CuAgAl2O4 (No. 82); MACE-MPA-0 (machine-learned potential) (remark: doubtful: the cell and its end members may not have kept one structure); mixing enthalpy with respect to I-42d AgAlO2 and I-42d CuAlO2: 21.43 meV/atom